- InGaZnO4 glass, one H2 molecule, at one cell's bottleneck, in a ring of 1 Ga, 1 In, 2 Zn and 4 O atoms, centred 2 Å from the nearest atom of the undisturbed glass, closest contact H to Zn 1.97 Å: rev-vdW-DF2 on r²SCAN+rVV10 geometries (remark: not checked against measurements; a learned potential made the glass; bonds of the glass change; for the intact gas, which may also react with the glass) activation energy for permeation, from the gas phase to the top of the easiest path through the glass 1.66 eV, energy barrier for diffusion along the easiest path through the glass (highest point minus lowest-energy site) 1.29 eV
- a Si dangling bond (backed by two N and one O) near the interface of Si2N2O on Si(001), 3.4 Å into the amorphous Si2N2O from interface 2, total charge 0, reaction: Si-H → bare Si + H on a nearby anion: HSE06 (remark: one path at one site in one model; not checked against measurements) E_FS − E_IS 2.58 eV